Calculated properties

compound  space group  system  theory  remark  result
Y4C3  I-43d  -  GLLB-SC  -  hole mass (harmonic mean over directions) 0.301 m_e
tetragonal MoTi<sub>3</sub>C<sub>4</sub>  I4/mmm, tetragonal  -  DFT-HSE06  -  volume 10 Å³/atom
monoclinic Zn<sub>2</sub>SnCaO<sub>4</sub>  P2/m, monoclinic  -  DFT-r2SCAN  -  volume 12 Å³/atom
monoclinic Co<sub>4</sub>NiV<sub>3</sub>Si<sub>4</sub>  Pm, monoclinic  -  PET-OMat-S (machine-learned potential)  without LO-TO splitting  highest zone-center phonon frequency 457 cm-1
tetragonal PbRaLi<sub>2</sub>Se<sub>4</sub>  I-42m, tetragonal  -  DFT-r2SCAN  -  formation energy -1.2 eV/atom
trigonal Ga<sub>6</sub>P<sub>2</sub>NSb<sub>3</sub>  P3m1, trigonal  -  SevenNet-0 (machine-learned potential)  -  lowest optical phonon at the zone centre (negative if imaginary) -54.85 cm⁻¹
orthorhombic Al<sub>5</sub>Mn<sub>3</sub>  Cmmm, orthorhombic  +1.5% biaxial strain in the (001) plane  AM05  -  net magnetic moment 0.0 μB/atom
cubic LaMg<sub>2</sub>Lu  Fm-3m, cubic  -  SOGGA  -  formation energy -0.1 eV/atom
rhombohedral Cu<sub>2</sub>Au<sub>3</sub>  R-3m, rhombohedral  -  DFT-PBEsol  -  formation energy 0.0 eV/atom
orthorhombic HCl (hydrogen chloride)  Pnma, orthorhombic  at 6 GPa  HSEsol  -  theoretical band gap 6.7 eV
monoclinic Al<sub>2</sub>Cu<sub>6</sub>CoRu<sub>3</sub>  Cm, monoclinic  -  DFT-HSE06  -  net magnetic moment 0.3 μB/atom
monoclinic KH<sub>2</sub>I  P2<sub>1</sub>/m, monoclinic  -  rev-vdW-DF2  -  mean electron effective mass 0.51 m_e
C18H8B2N4O4  P-1  -  HSE06+D3(BJ)  -  theoretical band gap 1.1 eV
trigonal HfCr<sub>4</sub>Se<sub>8</sub>  P-3m1, trigonal  -  DFT-HSE06  -  theoretical band gap 0.0 eV
TiW2S2Se4  P3m1  -  r²SCAN+D3(BJ)  -  volume 21 Å³/atom
tetragonal PtPd<sub>2</sub>W  I4/mmm, tetragonal  +4.5% biaxial strain in the (001) plane  SCAN  -  density of states within about 0.2 eV of the Fermi level 0.685 states/eV per atom; mean Fermi velocity 4.187 10⁵ m/s